| Compound | Space group | Case | Functional | Enthalpy of solution of P [eV] | Solution energy of P at the solubility limit [eV] | V(cell with one P solute) − V(pristine cell) [Å3] | Enthalpy of solution at saturation relative to that from the pure element [eV] |
|---|---|---|---|---|---|---|---|
| SnGe₂ | P3̄m1 | isolated P solute atom | r²SCAN | 0.15 | 0.25 | 0.3 | 0.11 |
| PdGe2 | Cmce | dilute P solute | r²SCAN | 0.33 | 0.66 | -1.7 | 0.33 |